Calculations on Na3PO4 in Pnma with r2SCAN yield a ρ$_{calc}$ of 2.483 g/cm³, an average nearest-neighbor distance of 1.801 Å, an a of 11.81 Å, a lattice parameter b of 6.822 Å, a c-axis length of 5.443 Å and a mean Na-site bond distance (CN = 4) of 2.285 Å. With r2SCAN, we obtain for Ag2CuSnTe4 in Ama2 a ρ$_{calc}$ of 6.111 g/cm³, an average nearest-neighbor distance of 2.664 Å, an a of 8.867 Å, a lattice parameter b of 8.935 Å and a c-axis length of 12.46 Å. With r2SCAN, we obtain for B$_{5}$PBi$_{2}$Sb$_{2}$ in No. 44 a ρ$_{calc}$ of 7.038 g/cm³, an average nearest-neighbor distance of 2.223 Å, an a of 3.667 Å, a lattice parameter b of 3.671 Å, a c-axis length of 26.17 Å and a mean Bi-site bond distance (CN = 4) of 2.329 Å. With PBEsol, we obtain for RbCaLuF$_{6}$ in No. 174 a ρ$_{calc}$ of 5.703 g/cm³, an average nearest-neighbor distance of 2.333 Å, an a of 6.373 Å, a c-axis length of 3.431 Å and a mean Rb-site bond distance (CN = 6) of 2.745 Å. Calculations on K$_{2}$HfCu$_{2}$S$_{4}$ in No. 12 with HSE06 yield a ρ$_{calc}$ of 4.553 g/cm³, an average nearest-neighbor distance of 2.538 Å, an a of 13.95 Å, a lattice parameter b of 3.795 Å, a c-axis length of 7.471 Å and a conventional-cell β of 109.2 degrees. Calculations on InB$_{2}$N$_{2}$P in No. 156 with r2SCAN yield a ρ$_{calc}$ of 4.877 g/cm³, an average nearest-neighbor distance of 1.767 Å, an a of 3.116 Å, a c-axis length of 15.83 Å and a mean first-shell distance at the In site of 2.074 Å. With r2SCAN, we obtain for HfSnPt$_{2}$S$_{8}$ in No. 15 a ρ$_{calc}$ of 6.027 g/cm³, an average nearest-neighbor distance of 2.429 Å, an a of 12.77 Å, a lattice parameter b of 7.030 Å, a c-axis length of 12.29 Å and a conventional-cell β of 109.4 degrees. With r2SCAN, we obtain for Cu$_{2}$AlGaSSe$_{3}$ in No. 1 a ρ$_{calc}$ of 4.906 g/cm³, an average nearest-neighbor distance of 2.328 Å, an a of 5.523 Å, a lattice parameter b of 5.533 Å, a c-axis length of 6.696 Å and a mean Cu-site bond distance (CN = 4) of 2.388 Å. With r2SCAN, we obtain for TaCu3Al2 in P63/mmc a ρ$_{calc}$ of 8.659 g/cm³, an average nearest-neighbor distance of 2.494 Å, an a of 4.114 Å, a c-axis length of 11.14 Å and a mean Ta-site bond distance (CN = 14) of 2.799 Å. Calculations on Na$_{2}$MgZrSeS$_{3}$ in No. 6 with PBEsol yield a ρ$_{calc}$ of 3.407 g/cm³, an average nearest-neighbor distance of 2.640 Å, an a of 6.525 Å, a lattice parameter b of 3.789 Å, a c-axis length of 6.986 Å and a conventional-cell β of 108.2 degrees. With r²SCAN+D3(BJ), we obtain for Sn$_{4}$S$_{6}$TeSe in No. 6 a ρ$_{calc}$ of 4.700 g/cm³, an average nearest-neighbor distance of 2.555 Å, an a of 6.545 Å, a lattice parameter b of 3.704 Å, a c-axis length of 12.74 Å and a conventional-cell β of 91.78 degrees. With PBEsol, we obtain for Li$_{2}$BeSiTe$_{4}$ in No. 1 a ρ$_{calc}$ of 4.125 g/cm³, an average nearest-neighbor distance of 2.458 Å, an a of 7.244 Å, a lattice parameter b of 7.325 Å and a c-axis length of 8.876 Å. Calculations on 1T-TaS$_{2}$ with r²SCAN+D3(BJ) yield a ρ$_{calc}$ of 7.013 g/cm³, an average nearest-neighbor distance of 2.464 Å, an a of 3.363 Å, a c-axis length of 5.925 Å and a closest interatomic contact involving tantalum of 2.464 Å. As measured, it has a density of 7.16 g/cm³ (1s, x-ray) and a = 3.346, c = 5.86 Å (α, CdI2 type (C6), X-ray diffraction). With r2SCAN, we obtain for Al$_{3}$NbMo$_{4}$ in No. 123 a ρ$_{calc}$ of 7.356 g/cm³, an average nearest-neighbor distance of 2.635 Å, an a of 4.681 Å, a c-axis length of 5.745 Å and a mean Al-site bond distance (CN = 8) of 2.719 Å. With rVV10, we obtain for Si$_{3}$O$_{4}$ in No. 14 a ρ$_{calc}$ of 3.425 g/cm³, an average nearest-neighbor distance of 1.780 Å, an a of 6.631 Å, a lattice parameter b of 4.214 Å, a c-axis length of 5.145 Å and a conventional-cell β of 90.78 degrees. Calculations on ThBi in No. 221 with PBEsol yield a ρ$_{calc}$ of 12.48 g/cm³ and an average nearest-neighbor distance of 3.366 Å. With r²SCAN+D3(BJ), we obtain for HfSn$_{3}$TeS$_{7}$ in No. 6 a ρ$_{calc}$ of 5.036 g/cm³, an average nearest-neighbor distance of 2.574 Å, an a of 8.935 Å, a lattice parameter b of 3.655 Å, a c-axis length of 8.963 Å and a conventional-cell β of 92.78 degrees. With r²SCAN+D3(BJ), we obtain for SbS$_{3}$ in No. 63 a ρ$_{calc}$ of 4.152 g/cm³, an average nearest-neighbor distance of 2.303 Å, an a of 5.027 Å, a lattice parameter b of 16.50 Å, a c-axis length of 4.204 Å and a mean Sb-site bond distance (CN = 8) of 2.889 Å. Calculations on Y3In4Al2 in C2/m with r2SCAN yield a ρ$_{calc}$ of 6.075 g/cm³, an average nearest-neighbor distance of 2.879 Å, an a of 11.00 Å, a lattice parameter b of 4.763 Å, a c-axis length of 8.994 Å and a conventional-cell β of 115.2 degrees. Calculations on Mg$_{4}$S$_{2}$I$_{3}$Br in No. 8 with r²SCAN+D3(BJ) yield a ρ$_{calc}$ of 3.999 g/cm³, an average nearest-neighbor distance of 2.718 Å, an a of 20.89 Å, a lattice parameter b of 3.887 Å, a c-axis length of 6.713 Å and a conventional-cell β of 108.6 degrees. Calculations on Sn$_{2}$BO$_{3}$Br in No. 150 with r2SCAN yield a ρ$_{calc}$ of 4.576 g/cm³, an average nearest-neighbor distance of 1.902 Å, an a of 4.876 Å, a c-axis length of 6.628 Å and a mean Sn-site bond distance (CN = 3) of 2.233 Å. Calculations on C$_{26}$H$_{8}$Br$_{2}$F$_{14}$N$_{2}$O$_{4}$ in No. 2 (pressurized to 2 GPa) with HSE06+D3 yield a ρ$_{calc}$ of 2.389 g/cm³, an average nearest-neighbor distance of 1.285 Å, a minimum first-shell distance around Br of 1.876 Å and a maximum first-shell bond length around bromine of 1.876 Å. Calculations on P in No. 229 with r²SCAN+D3(BJ) yield a ρ$_{calc}$ of 3.694 g/cm³, an average nearest-neighbor distance of 2.625 Å, an a of 3.031 Å and a closest interatomic contact involving phosphorus of 2.625 Å. As measured, P (white (cubic), I-43m) has a density of 1.82 g/cm³. Calculations on TiMoZrS$_{3}$Se$_{3}$ in No. 146 with r²SCAN+D3(BJ) yield a ρ$_{calc}$ of 4.904 g/cm³, an average nearest-neighbor distance of 2.487 Å, an a of 6.111 Å, a c-axis length of 17.84 Å and a mean Mo-site bond distance (CN = 6) of 2.521 Å. Calculations on TaV$_{3}$Ni$_{4}$ in No. 25 with r2SCAN yield a ρ$_{calc}$ of 9.461 g/cm³, an average nearest-neighbor distance of 2.448 Å, an a of 3.006 Å, a lattice parameter b of 6.010 Å, a c-axis length of 5.523 Å and a mean Ni-site bond distance (CN = 14) of 2.683 Å. Calculations on WPd$_{3}$ in No. 223 with r2SCAN yield a ρ$_{calc}$ of 13.83 g/cm³, an average nearest-neighbor distance of 2.545 Å, an a of 4.944 Å and a mean Pd-site bond distance (CN = 14) of 2.873 Å. With r2SCAN, we obtain for Hf$_{2}$ReMn$_{3}$ in No. 166 a ρ$_{calc}$ of 12.82 g/cm³, an average nearest-neighbor distance of 2.646 Å, an a of 5.113 Å, a c-axis length of 12.15 Å and a mean Re-site bond distance (CN = 6) of 2.506 Å. Calculations on NbW$_{2}$O$_{6}$ in No. 136 with r2SCAN yield a ρ$_{calc}$ of 9.060 g/cm³, an average nearest-neighbor distance of 1.984 Å, an a of 4.967 Å, a c-axis length of 8.271 Å and a mean W-site bond distance (CN = 6) of 2.016 Å. Calculations on Ca$_{2}$CoOsO$_{6}$ in No. 87 with PBEsol yield a ρ$_{calc}$ of 6.389 g/cm³, an average nearest-neighbor distance of 2.020 Å, an a of 5.290 Å, a c-axis length of 7.900 Å and a mean Ca-site bond distance (CN = 12) of 2.711 Å. With r²SCAN+rVV10, we obtain for Sn$_{2}$As$_{2}$Se$_{5}$ in No. 164 (P$\bar{3}$m1 configuration, 0% heteroatomic pairs) a ρ$_{calc}$ of 5.910 g/cm³, an average nearest-neighbor distance of 2.746 Å, an a of 4.005 Å and a c-axis length of 31.64 Å. Calculations on HfMnCoSn in F-43m with r2SCAN yield a ρ$_{calc}$ of 11.48 g/cm³, an average nearest-neighbor distance of 2.683 Å, an a of 6.195 Å and a mean Hf-site bond distance (CN = 8) of 2.683 Å. Calculations on MgTiN$_{2}$ in No. 122 with PBEsol yield a ρ$_{calc}$ of 3.356 g/cm³, an average nearest-neighbor distance of 1.963 Å, an a of 4.695 Å, a c-axis length of 8.998 Å and a mean Mg-site bond distance (CN = 4) of 2.102 Å.